Computed values

Q: What does r2SCAN give for an O atom (bonded to 2 In and 3 Zn; to 1 In and 3 Zn without the defect; 2.94 Å from the defect) at an O vacancy (charge 0; the missing O was bonded to 3 In; nearest metals In at 1.8 Å, In at 1.9 Å, In at 2.3 Å, Zn at 3.1 Å and Zn at 3.2 Å) in indium zinc oxide (amorphous, 1 In per 5 Zn) (remark: such values missed their lab check; a learned potential made the glass)?
A: The ¹⁷O C_Q is 2.16 MHz and the asymmetry ηQ of the quadrupole coupling tensor is 0.29.

Q: What does LAK on r2SCAN geometries give for a Ga atom (bonded to 4 O; 3.72 Å from the defect) at an O vacancy holding two H (charge 0; as two H on metals; the missing O was bonded to 2 In, 1 Ga and 1 Zn; nearest metals In at 1.6 Å, Ga at 1.8 Å, Zn at 2.7 Å, In at 3.3 Å and Ga at 3.8 Å) in amorphous mixed oxide of indium, gallium and zinc in the atomic proportions 1:3:2 (remark: such values missed their lab check; a learned potential made the glass; the structure isn't a minimum in HSE06; includes a lasting rearrangement of the glass)?
A: The quadrupole interaction constant C_Q of the ⁷¹Ga nucleus is -18.8 MHz.

Task: estimate the HSE06 + transition-state theory with a kT/h prefactor result for Si DB with N_2O backbonding near the Si2N2O/Si(001) interface (3.4 Å into the amorphous Si2N2O from interface 2, total charge 0, reaction: Si-F + H2O → Si-OH + HF) (remark: one path at one site in one model; the end differs between HSE06 and r2SCAN; not checked against measurements).
Answer: log10 of the backward rate constant in s⁻¹, including ZPE correction, at 125 °C -3.3 and log10 of the backward rate constant in s⁻¹, including ZPE correction, at 400 °C 3.5

Task: estimate the ωB97M-V/SMD//B3LYP-D4 with no outer waters result for the aqueous [Pd(NH3)3(H2O)]²⁺ ion (singlet, square-planar structure).
Answer: lowest Wiberg bond order from Pd to ammonia 0.39, highest Wiberg bond order from Pd to ammonia 0.46 and WBI for the Pd–O_water bond 0.25